Computed values

the reaction dmap* → CH3N(CH3)CH2C(CH3)O* + H* on Ni(111) (dmap: 1-dimethylamino-2-propoxide) was studied in optB88-vdW//rev-vdW-DF2 (remark: not checked against measurements), where its energy change of the surface reaction, each species adsorbed on its own equals 0.25 eV. Rh on C's site in C [Fd-3m] (charge +1) was studied in PBEsol (partly with r2SCAN force constants) + T-matrix (remark: not checked against measurements; from a small supercell, whose images affect the defect strongly), where its frequency of resonant phonon scattering equals 6.0 THz. Within ωB97M-V//ωB97X-D3(BJ), SF₄⁺ formation from gaseous SF₄Cl⁺ by neutral loss of Cl (remark: not checked against measurements) is found to have a ΔE_diss(0 K) of 2.61 eV. Within r2SCAN-D4//ωB97X-D3(BJ), O⁻ formation from gas-phase TaO by electron attachment with loss of atomic Ta (remark: not checked against measurements; includes a large, rough spin-orbit shift; an atom's spin-orbit lowering may be too small) is found to have a thermochemical threshold Eth(0 K) of 6.66 eV. A Zn atom (bonded to 4 O; 2.50 Å from the defect) at an O vacancy holding two H (charge +2; as one H on metal and a hydroxyl; the missing O was bonded to 2 Ga and 1 Zn; nearest metals Ga at 1.7 Å, Ga at 1.9 Å, In at 4.0 Å, Ga at 4.0 Å and Zn at 4.2 Å) in low-density a-InGaZnO₄ (ρ = 5.24 g/cm³) was studied in HSE06 on r2SCAN geometries (remark: such values missed their lab check; a learned potential made the glass), where its nuclear quadrupole coupling constant C_Q of ⁶⁷Zn equals 15.7 MHz. A Mg atom (in C16H36MgN4; bonded to 2 N, and to 2 O of the surface) of reacted bis(N,N'-diisopropylacetamidinato)magnesium (turned into C16H36MgN4 (with H2 from the slab, on O)) on low-cristobalite SiO₂ (101) facet terminated by single silanols at 4.9/nm² (adsorbate coverage of 0.61 per nm²) was studied in PBEsol ΔSCF on r2SCAN+rVV10 geometries (remark: not checked against measurements; other products may be lower), where its core-level Mg 2p3/2 binding-energy shift (relative to Mg bonded to 4 N in gaseous Mg(iPr-amd)2) equals 0.86 eV. wurtzite AlN with Mg on 16.7% of the cation sites and Ta on 8.33% of the cation sites ((0001) film at -2% biaxial strain, one quasi-random Al36Mg8Ta4N48 cell) was studied in r2SCAN+rVV10 (remark: not checked against measurements), where its static relative permittivity εr normal to c at constant strain equals 8.23 and its low-frequency dielectric constant for E ∥ c, clamped cell equals 9.78. interstitial O near the interfaces of the Si(001)/SiO₂/HfO₂ stack (1.1 Å into the amorphous SiO2 from interface 1, the upper (001) face of Si against SiO2, bonded to 2 Si at charge 0, bonded to 2 Si at charge -2, Fermi level at the VBM of Si, against O2 molecules) was studied in HISS (remark: one site in one model; the defect moves or rebonds away from this site; not converged with the cell's size; not checked against measurements), where its defect formation energy in charge state 0 equals -4.07 eV. Within HSE06-D3(BJ)//r2SCAN+rVV10, the reaction O-H* + MgCp2 → O-Mg(C5H5)* + CpH (first ligand exchange) on Si(100)-(2×1), with one OH and one H on each dimer, and every OH on the same side of the row (1.18 nm² cell) (remark: its k-points omit Γ, so the gap may be too wide) is found to have a vacuum-referenced LUMO level of the slab after the step and desorption of any gaseous product of -3.51 eV. the gas-phase dissociative electron attachment e⁻ + pyrazole → C3H3N2⁻ (SMILES C1=C[N]N=C1) + H was studied in CCSD(T)//ωB97X-D3(BJ) (remark: not checked against measurements), where its thermochemical threshold Eth(0 K) equals 1.69 eV. the elementary step hfac* + HCOOH* → H(hfac)* + HCOO* over Ir(111) (Hhfac: hexafluoroacetylacetone (enol), hfac: hexafluoroacetylacetonate) was studied in rev-vdW-DF2 (remark: this method missed its lab check; a lower minimum lies just before the saddle; the top lies below the separated reactants or products), where its E_act vs. separately adsorbed reactants equals -0.07 eV. Within scalar-relativistic PBE0, an isolated Co⁰–Te⁰ atom pair (head-on approach along the lowest potential curve found, at the stated c.m. energy) (remark: not checked against measurements) is found to have a minimum internuclear distance at a collision energy of 1000 eV of 0.621 angstrom and a minimum internuclear distance at a collision energy of 3000 eV of 0.4477 angstrom. Within RPBE//rev-vdW-DF2, the molybdenum film growth reaction MoCl₄(g) + 4 Al(CH₃)₃(g) → Mo(s) + 4 Al(CH₃)₂Cl(g) + 2 C₂H₆(g) (remark: this method missed its lab check, putting depositions too far uphill) is found to have a ΔEel for the reaction of -5.08 eV, a ΔrG at 200 °C, pi = 1 bar for every gas of -5.15 eV, a ΔrG at 300 °C, pi = 1 bar for every gas of -5.20 eV and a ΔrG at 400 °C, pi = 1 bar for every gas of -5.24 eV. (001)-oriented polar orthorhombic ZrO₂ (space group Pca2_1) between short-circuited (110)-oriented tantalum electrodes (film thickness 8 cation planes, BCC Ta electrodes strained to the film, sharp interfaces, single domain, cubic fluorite reference for P) was studied in LDA on r2SCAN+rVV10 geometries (remark: the same calculation in r2SCAN+rVV10 missed its lab check; includes any change in the interface's bonding), where its ΔΦB for electrons (P away from electrode − P toward electrode) equals -0.16 eV. the gas-phase dissociative electron attachment e⁻ + IrHF → IrH + F⁻ was studied in ωB97M-V//ωB97X-D3(BJ) (remark: not checked against measurements; a ground state's spin is unsure), where its thermochemical threshold Eth(0 K) equals 0.66 eV. Within DFT (r2SCAN), B3-type GaN with cation-site occupancies of 25% Mg and 25% Si (unstressed, disorder represented by a single Ga₂₄Mg₁₂Si₁₂N₄₈ quasirandom cell) (remark: not checked against measurements) is found to have an energy above the wurtzite phase of 27.9 meV per formula unit. Within RPBE, copper impurity at the CSL Σ7 (213̄0)[0001] symmetric tilt boundary in close-packed hexagonal ruthenium (1 solute atom per 0.61 nm²) (remark: only its sign in r2SCAN was checked against measurements; the host has moments that may be an artifact) is found to have a Rice-Wang change in work of separation per solute atom, solute left in its as-cleaved position (negative if embrittling) of -0.72 eV. An In atom (bonded to 6 O; 3.56 Å from the defect) at interstitial H (charge -1; as a hydroxyl; nearest metals In at 2.3 Å, In at 2.6 Å, In at 2.7 Å, In at 2.8 Å and In at 3.0 Å) in amorphous-phase In₂O₃ was studied in DFT (r2SCAN) (remark: such values missed their lab check, which had only other elements; a learned potential made the glass; it may ionize in a larger cell; metals trap two of the electrons, and in HSE06 such forms are almost never as stable as charge +1; includes a lasting rearrangement of the glass), where its ¹¹⁵In NMR quadrupolar coupling parameter C_Q equals 316 MHz and its asymmetry parameter η of the electric field gradient tensor equals 0.25. Within DD-PBE0 on HSE06 geometries, the F_O–Hᵢ center in monoclinic HfO₂ (charge -1, spin 1/2, on the O site with 3 Hf at a mean 2.08 Å, about C1 symmetry, nucleus: O with 4 Hf at 2.12 to 2.28 Å, 2.12 Å from the atom with the most spin) (remark: this charge is never the stable one) is found to have an isotropic ¹⁷O hyperfine constant A_iso of -4.90 MHz, an axial component of the ¹⁷O hyperfine tensor, (A∥ − A_iso)/2 of -5.76 MHz, a CQ(¹⁷O) of 0.49 MHz and an atomic spin population (Voronoi partitioning) of 0.082 electrons. The ligand transfer F* + HCl → Cl* + HF, which hands Cl to a top Sc atom (originally bonded to 5 F) on ScF₃(100) surface at its five-coordinated site (1.62 nm² slab cell) was studied in RPBE//r2SCAN+rVV10 (remark: r2SCAN+rVV10 missed its lab check on barriers; a barrierless path may exist; a higher saddle may lie on the way; a lower path may exist; the saddle covers only a later part of the step; the saddle covers only part of the step; the saddle may be that of another motion), where its Ea,rev (from the adsorbed products) equals 0.10 eV. single Sr adatom on a free-standing pristine 1H-MoTe₂ monolayer was studied in RPBE on r2SCAN+rVV10 geometries (remark: not checked against measurements; assumes that the spin changes freely), where its out-of-plane migration barrier through the layer from the landing site equals 3.13 eV. Within HSE06 on r2SCAN geometries, a Zn atom (neighbours O at 1.90, 1.96 and 2.03 Å; H at 1.66 Å; nearest metal Zn at 2.71 Å; 1.66 Å from the defect) at interstitial H (charge -1; as H on metal; nearest metals Zn at 1.7 Å, Zn at 1.9 Å, In at 2.5 Å, Zn at 2.6 Å and Zn at 2.7 Å) in amorphous In-Zn oxide (In:Zn = 1:5) (remark: such values missed their lab check; a learned potential made the glass; usually not the lowest form at this charge) is found to have a nuclear quadrupole coupling constant C_Q of ⁶⁷Zn of -26.2 MHz and an asymmetry parameter η of the electric field gradient tensor of 0.79. Within LAK + Boltzmann transport with a constant mean free path, HfCuGa [P63/mmc] (r2SCAN structure) (remark: the same calculation in r2SCAN missed its lab check; the lattice has imaginary phonons at 295 K in one or more functionals) is found to have a Hall carrier concentration nH at 295 K (from the magnitude of the mean RH) of 2.89 ×10²² cm⁻³ and a carrier Hall mobility normalised to a mean free path of 1 nm at 295 K of 2.06 cm² V⁻¹ s⁻¹. Within harmonic transition-state theory on optB88-vdW//rev-vdW-DF2, the reaction Al(C2H5)3* → Al(C2H5)2* + C2H5* on Al-terminated θ-CuAl2(001) precovered with 1.1 dmap per nm² (1.83 nm² cell, dmap: 1-dimethylamino-2-propoxide) (remark: the same calculation in rev-vdW-DF2 missed its lab check on clean surfaces' barriers; the saddle has no imaginary mode on a rigid slab; the saddle is mainly another motion than the bond's breaking; may be too fast, as any rise to the separated fragments isn't counted) is found to have a base-10 logarithm of the reaction probability per incident gas molecule at 300 °C, if not blocked by the layer of 0.0.